Calculated properties

Calculations on P bound to the Ta vacancy in tantalum(III) nitride (P-6m2) (nearest neighbors of P: 2 N) with RPBE on rescaled r2SCAN geometries (remark: not checked against measurements; the small cell strains the interstitial, raising its energy) yield a binding energy of interstitial P to the vacancy (positive if they attract, without zero-point energy) of 5.02 eV and a binding energy of interstitial P to the vacancy (positive if they attract, with zero-point energy from r2SCAN) of 5.06 eV.

Calculations on a F dopant on an O site complexed with a N dopant on an O site in hafnium zirconate (Pc) (polar orthorhombic phase, Hf and Zr in alternate (001) planes, charge -1, spin 1/2, on the O site with 1 Hf and 2 Zr at a mean 2.11 Å and the O site with 2 Hf and 2 Zr at a mean 2.19 Å, about C1 symmetry, nucleus: Zr with 7 O at 2.08 to 2.21 Å, 3.31 Å from the atom with the most spin) with DD-PBE0 on HSE06 geometries (remark: not checked against measurements) yield a quadrupole coupling eQVzz/h of ⁹¹Zr of 11.9 MHz.

With DD-r2SCAN, we obtain for a Bi substitutional complexed with a Pt substitutional in elemental silicon (energetically preferred configuration in each charge state) (remark: the spin is unsure) a transition level above valence band (+1/0) of 0.50 eV, a pressure coefficient of the transition level's height above the valence band (+1/0) of 0 meV/GPa and a pressure coefficient of the transition level's depth below the conduction band (+1/0) of -17 meV/GPa.

With RPBE//rev-vdW-DF2, we obtain for Ir(CH$_{2}$CHCH$_{2}$)(CO)$_{3}$* → Ir(CH$_{2}$CHCH)(CO)$_{3}$* + H* on Ir(111) precovered with 3.1 CH$_{2}$CHCH$_{2}$/nm² (simulation cell of 1.61 nm² in the surface plane) (remark: a bond is so stretched that an adsorbate may be little more than its pieces; a ligand is bound by another atom than usual; the barrier may be far too high, as the path may not begin at the reactant's lowest pose; the reactant is unbound in this method, so this means little) an activation barrier from the adsorbed reactant of 0.97 eV.

Calculations on the reaction Hf(NH2)F3* + H* → Hf(NH2)F2* + HF* on Hf/N-terminated HfN(100) with harmonic transition-state theory on rev-vdW-DF2 (remark: this method missed its lab check on barriers; a lower path, on which other bonds change too, may exist; freeing the products takes more than this barrier; a much lower path may exist; the saddle is mainly another motion than the bond's breaking; a reactant or product has no intact minimum) yield a log10 of the forward rate constant in s⁻¹ (200 °C, per site at unit coverages) of -19.7, a log10 of the forward rate constant in s⁻¹ (300 °C, per site at unit coverages) of -13.7 and a log10 of the forward rate constant in s⁻¹ (400 °C, per site at unit coverages) of -9.6.

With ωB97M-V/SMD//B3LYP-D4 with 12 explicit outer waters, we obtain for the reaction [In(C$_{10}$H$_{13}$N$_{2}$O$_{8}$)(H$_{2}$O)] + H$_{2}$O ⇌ [In(C$_{10}$H$_{12}$N$_{2}$O$_{8}$)(H$_{2}$O)$_{2}$]⁻ + H⁺ in aqueous solution (ligand, in any protonation state: ethylenediaminetetraacetate) (remark: this method missed its lab check; the method's mean absolute error on like measurements is 1.6 log units) a pKa at 25 °C of 1.7 and a standard Gibbs energy of reaction at 25 °C of 9.8 kJ/mol.

With r2SCAN ΔSCF on r2SCAN+rVV10 geometries, we obtain for a C atom (in C8H10O2Ru; bonded to 3 C and Ru; one of 2 alike) of the adsorbed product of the step Ru(dmbd)(CO)3 → Ru(dmbd)(CO)2* + CO* (dmbd = 2,3-dimethylbutadiene) on pristine tungsten (110) substrate (adsorption density 0.88 nm⁻²) (remark: not checked against measurements; the product may have lower forms; a charge-transfer final state, so the main line may lie higher) a core-level C 1s binding-energy shift (relative to C bonded to 3 C and Ru in gaseous Ru(dmbd)(CO)3, after adding the adsorbate-free surface's work function) of -1.39 eV.

With r2SCAN+rVV10, we obtain for the band of the wag of NH2 bonded to Hf and Si (mixed with the twist of NH2 bonded to Hf and Si; the higher in wavenumber of 2 such; one mode per cell) at the reacting site before the step N-HfCl2(NH2)* + NH3 → N-HfCl(NH2)2* + HCl (earlier: HfCl4 binds at N-H and loses Cl as HCl, then NH3 replaces the grafted group's Cl with NH2, releasing HCl) on (0001) surface of β-Si$_{3}$N$_{4}$ bearing 6.0 NH$_{2}$ and 6.0 NH per square nanometer (lateral cell size 1.5 nm²) a share of the named motion in the band of 72 %.

With LC-ωPBE-D3(BJ)/SMD//B3LYP-D4, we obtain for the aqueous cleavage of the Si-Ge bond of Si(GeH3)3-GeH3 (a cluster model of SiGe) by water (helped by NH3) (3 further explicit waters, etchant at 1 mol/L, associative path) (remark: this method missed its lab check; ωB97M-V's barriers for Ge and SiGe are far above those from measured etch rates) a Gibbs energy barrier at 25 °C (largest rise from the reactants or any minimum reached first) of 104.6 kJ/mol and a log10 of the Eyring rate per bond in s⁻¹ (25 °C, 1 mol/L of etchant) of -5.5.

Calculations on diffusion of the interstitial H along the coincidence interface of C54 TiSi2(001) with N-terminated wurtzite AlN(000-1) (4:9 commensurate surface cells, twist angle 0.1°, in-plane strains of 2.5% and 1.9% in AlN, axes chosen so that a < b < c) with GGA-PBEsol (remark: the same calculation in r2SCAN missed its lab check; an idealized interface; some host atoms leave their sites in the lowest form) yield a segregation energy from the same defect in bulk TiSi2 (negative if bound) of -0.77 eV.

With HSE06 ΔSCF on r2SCAN+rVV10 geometries, we obtain for an I atom (bonded to Al of the surface) of reacted SiH2I2 (split into H2ISi (on Al and N) and I (on Al)) on bare AlN(10-10) (coverage 1.08 per nm²) (remark: not checked against measurements; other products may be lower) a core-level I 3d5/2 binding-energy shift (relative to I bonded to Si in gaseous SiH2I2) of -2.15 eV.

With r²SCAN, we obtain for an O atom (bonded to 4 Zn; 3.11 Å from the defect) at interstitial H (charge +1; as a hydroxyl; nearest metals Zn at 2.2 Å, Zn at 2.5 Å, In at 2.7 Å, In at 2.8 Å and Zn at 2.8 Å) in amorphous In-Zn mixed oxide with a molar In-to-Zn ratio of 1:3 (remark: not checked against measurements; a learned potential made the glass; without the cell's charged background, about 0.2 eV higher per unit of positive charge; with the core hole its sign may differ) an initial-state O 1s binding-energy shift (relative to its element's mean in the defect-free film) of -0.02 eV and an initial-state O 1s binding-energy shift (relative to the same atom without the defect) of -0.02 eV.

Calculations on the product complex for the gas-phase protonolysis reaction IrF$_{6}$ + CH$_{3}$CH$_{2}$OH → Ir(CH$_{3}$CH$_{2}$O)F$_{5}$ + HF (spin quartet) with PW6B95-D3(BJ)//ωB97X-D3(BJ) (remark: not checked against measurements; strong spin-orbit coupling is left out) yield an enthalpy at 298 K relative to the separated reactants of -96.4 kJ/mol.

With harmonic transition-state theory on rev-vdW-DF2, we obtain for CH$_{3}$OH* dissociating to CH$_{3}$* + OH* on Mo(321) carrying 1.2 preadsorbed ethylbenzene per square nanometre (1.67 nm² cell, PhEt: ethylbenzene) (remark: this method missed its lab check on clean surfaces' barriers) a log10 of the forward rate constant in s⁻¹ (200 °C) of 5.5, a log10 of the forward rate constant in s⁻¹ (300 °C) of 6.8, a log10 of the forward rate constant in s⁻¹ (400 °C) of 7.7 and a log10 of the backward rate constant in s⁻¹ (300 °C, per site at unit coverages) of -14.9.

Calculations on boundary diffusion of N in hcp Ru along the (10-12)[1-210] symmetric tilt boundary with GGA-PBEsol (remark: the same calculation in r2SCAN missed its lab check) yield a migration barrier of the interstitial N (along [1-210]) of 0.78 eV and a migration barrier of the interstitial N (along [10-1-1]) of 2.01 eV.

Calculations on an O atom (bonded to 3 In and 1 Zn; 3.34 Å from the defect) at an O vacancy (charge 0; the missing O was bonded to 2 In and 2 Zn; nearest metals Zn at 1.6 Å, Zn at 1.8 Å, In at 1.8 Å, In at 2.5 Å and Zn at 3.7 Å) in amorphous mixed oxide of indium, gallium and zinc in the atomic proportions 3:1:1 with LAK on r2SCAN geometries (remark: such values missed their lab check; a learned potential made the glass; the sign means little, as η is near 1) yield a quadrupole coupling C_Q of ¹⁷O of 1.44 MHz.

Calculations on gaseous Li(allyl) (name: (allyl)lithium) with binary-encounter-Bethe (BEB) theory on G0W0 levels//ωB97X-D3(BJ) (remark: not checked against measurements) yield an electron energy at the peak of the ionization cross section of 62 eV.

Calculations on polar Pca2₁ HfO$_{2}$ with cation-site fractions of 6.25% Al and 6.25% Ta (on a (001) polar-phase template at -2% epitaxial strain, in its own energetically favored orientation, one Hf$_{28}$Al$_{2}$Ta$_{2}$O$_{64}$ quasirandom configuration) with r²SCAN (remark: not checked against measurements) yield a shortest edge of the pseudocubic cell of 4.891 Å, a middle edge of the pseudocubic cell of 5.151 Å and a longest edge of the pseudocubic cell of 5.269 Å.

Calculations on the aqueous cleavage of the Si-Si bond of SiH(OH)-Si on an edge of a ten-atom cage cut from silicon and capped with H, as on a (100) face (a cluster model of silicon) by NH2O⁻ (3 further explicit waters, etchant at 1 mol/L, associative path) with PBE0-D3(BJ)/SMD//B3LYP-D4 (remark: this method missed its lab check) yield a Gibbs energy of the product complex relative to the separated reactants (25 °C) of -61.8 kJ/mol.

Calculations on the recoil ejection of Si(CH3)3 from the surface of TMS-capped α-cristobalite SiO$_{2}$(101) with 2.4 nm⁻² OSi(CH3)3 and 2.4 nm⁻² OH (center-of-mass impulse on Si(CH$_{3}$)$_{3}$ along the outward normal, with its Si atom 2.25 Å below the highest atom and 1 Si-O bond to the substrate, cell area 1.63 nm², T = 0 K) with r2SCAN molecular dynamics (remark: not checked against measurements) yield an outward kinetic energy left to the Si(CH3)3 once it has escaped (estimated after a recoil of 9.128 eV) of 1.06 eV.

With DD-r2SCAN, we obtain for a La dopant on a Zr site complexed with an Y dopant on a Zr site in zircon-type ZrSiO$_{4}$ (energetically preferred configuration in each charge state) (remark: the supercell may bias an open shell's anisotropy; not checked against measurements) a slope of the formation energy with tensile biaxial strain in the (001) plane (charge 0) of -441 meV/%, a slope of the formation energy with tensile strain under uniaxial stress along [100] (charge 0, minimum over orientations) of -210 meV/% and a slope of the formation energy with tensile strain under uniaxial stress along [100] (charge 0, maximum over orientations) of -210 meV/%.

With ωB97M-V//ωB97X-D3(BJ), we obtain for the gas-phase reaction Hf(MeCp)2(CH3)2 + Si(OH)(NH2)3 → Hf(OSi(NH2)3)(MeCp)2(CH3) + CH4 (second reactant: a molecular model of a silanol on nitride; surface modeled: silicon nitride) (remark: not checked against measurements) a reaction enthalpy at 298 K of -197.8 kJ/mol, a Gibbs energy of reaction at 100 °C and 1 bar of -178.9 kJ/mol, a Gibbs energy of reaction at 200 °C and 1 bar of -172.3 kJ/mol, a Gibbs energy of reaction at 300 °C and 1 bar of -165.3 kJ/mol and a Gibbs energy of reaction at 400 °C and 1 bar of -158.1 kJ/mol.

Calculations on a substrate-free layer, 1.12 nm thick, parallel to the (100) plane of palladium monosilicide (Pnma) (16 atomic layers thick, terminated on each side by Si 0.97 Å above the next Pd plane before relaxation, current in the [001] direction at 300 K) with PBEsol + non-self-consistent spin-orbit coupling on rescaled r2SCAN geometries (remark: not checked against measurements) yield a ballistic conductance per width (Fermi level shifted by -0.2 eV) of 3.55 G₀/nm, a ballistic conductance per width (Fermi level shifted by -0.1 eV) of 4.39 G₀/nm, a ballistic conductance per width (Fermi level shifted by +0.1 eV) of 5.81 G₀/nm and a ballistic conductance per width (Fermi level shifted by +0.2 eV) of 6.31 G₀/nm.

Calculations on the band of the antisymmetric Mo-O stretch of O bonded to La and Mo (2 modes per cell) at the reacting site after the step MoO2Cl2 → MoO2Cl* + Cl* on pristine hexagonal La$_{2}$O$_{3}$(0001) (lateral cell size 1.2 nm²) with rev-vdW-DF2 (remark: the product may have lower forms) yield a mean length of the stretching bonds of 1.773 Å.

Calculations on CH$_{3}$CCHCCH$_{2}$ adspecies on the Al termination of Ni$_{2}$Al$_{3}$(10-11) with optB88-vdW//rev-vdW-DF2 (remark: the same calculation in rev-vdW-DF2 missed its lab check) yield a formation energy (against CH4(g) and H2(g)) of 4.07 eV.

Calculations on a Li dopant on a Ge site in hexagonal germanium(IV) oxide (μ$_{i}$ = μ$_{i}$(pure element) for every species) with r2SCAN with HSE06 band edges (remark: not checked against measurements) yield a formation energy with Fermi level in mid gap of 6.33 eV and a most stable charge with Fermi level in mid gap of -1 e.

With r2SCAN+rVV10, we obtain for C on Se's site in monoclinic As2Se3 (P21/c) (on the 4e site with 2 As neighbours at a mean 2.41 Å) a Bader charge of the C atom (defect charge +2) of -0.83 e.

Calculations on 4H-SiC:Te (P63mc, 0.781% of C sites, [Te] = 3.8×10²⁰ cm⁻³) (neutral charge state, periodic dopant images, hexagonal site coordinated by 4 Si, cell held at the pristine r2SCAN lattice, point symmetry m (Cs), SOC neglected) with TASK on r2SCAN geometries (remark: not checked against measurements; another form is close in energy, and other methods may prefer it; one dopant per cell can't show mixed charge states) yield a number of free carriers per dopant in the host's bands of 0.00.

Calculations on an As dopant on a Sb site in BiSbTe$_{3}$ (P2/m) (ordered alloy, chemical potentials referenced to the elemental phases) with HSE (remark: an unsure finite-size correction; not checked against measurements) yield a formation energy with Fermi level in mid gap of 0.51 eV, a most stable charge with Fermi level in mid gap of 0.00 e and a formation energy with Fermi level at valence band top (charge 0) of 0.51 eV.

Calculations on 4H-SiC:Ti (P63mc, 1.56% of C sites, [Ti] = 7.6×10²⁰ cm⁻³) (charge-neutral periodic doping, quasicubic site bonded to 4 silicon atoms, cell fixed to the undoped r2SCAN lattice, dopant site symmetry m, no spin-orbit interaction) with TASK on r2SCAN geometries (remark: the same calculation in HSE06 missed its lab check; other states lie between the host-like edges) yield a calculated change in the band gap on doping (between the host-like band edges) of 0.152 eV.

With HSE, we obtain for a B dopant on a Mg site complexed with H in an interstitial position in magnesium monoxide (charge +1, spin 1/2, about Cs symmetry, nucleus: O with 5 Mg at 1.99 to 2.07 Å, 2.79 Å from the atom with the most spin, mean of 2 alike) (remark: this charge is never the stable one) an isotropic ¹⁷O hyperfine coupling a of -19.5 MHz, an axial ¹⁷O hyperfine coupling b (A∥ = a + 2b) of -4.31 MHz, a quadrupole coupling eQVzz/h of ¹⁷O of 1.20 MHz, a field-gradient asymmetry η of 0.17, a net spin on the atom (in its Voronoi cell) of 0.025 electrons and a net s spin on the atom (in its PAW sphere) of 0.002 electrons.

Calculations on Ge–Ge bond scission in the Ge model cluster GeH$_{2}$(GeH$_{3}$)–GeH$_{3}$ by F⁻(aq) (1 further explicit water, etchant at 1 mol/L, an alternative to the lowest path found, direct path with no adduct) with PBE0-D3(BJ)/SMD//B3LYP-D4 (remark: this method missed its lab check; rough, as a constrained structure stands in for a saddle; with so few waters the barrier may be far off; ωB97M-V's barriers for Ge and SiGe are far above those from measured etch rates) yield a Gibbs energy barrier at 25 °C (largest rise from the reactants or any minimum reached first) of 127.2 kJ/mol.